DFT results

Ga2Al3As5 (space group Cm); HSE06 hybrid DFT; frequency of the lowest Γ-point optical mode (negative values denote imaginary frequencies): 76.04 1/cm
Sc2SbTe (space group No. 160); SCAN+rVV10; DOS within ~0.2 eV of E_F: 0.650 states/eV per atom; mean Fermi velocity ⟨v_F⟩: 3.076 10⁵ m/s; energy relative to the R-3m phase: 45.73 meV atom⁻¹